Computed values

[DFT-r2SCAN] PbMn2Cl6(11-20) surface (space group P-31m), d_slab = 6.4 Å: electron affinity = 3.50 eV
[N12] Sn2NiF6, platinum substituting for nickel in a sheet, 1 in every 4 substituted (remark: doubtful): electron affinity = 5.37 eV
[DFT-r2SCAN] ordered AlP0.25As0.25Sb0.5(11-20) surface (space group P3m1), d_slab = 4.1 Å: electron affinity = 3.67 eV
[vdW-DF-cx] yttrium fluoroselenide (YSeF) (space group P63/mmc), (10-10) surface plane, d_slab = 7.0 Å: electron affinity = 3.95 eV
[DFT-PBEsol] Cd2ZnS3(10-10) surface (space group P63mc), d_slab = 10.4 Å: electron affinity = 4.34 eV
[DFT (LDA)] pseudobrookite Sc2TiO5(001) surface, d_slab = 10.0 Å: electron affinity = 4.23 eV
[N12] indium tantalate (InTaO4) (space group C2/m), (001) surface plane, d_slab = 13.2 Å: electron affinity = 5.73 eV
[DFT-PBEsol] KCaClBr2(100) surface (space group Cmcm), d_slab = 8.4 Å: electron affinity = 2.29 eV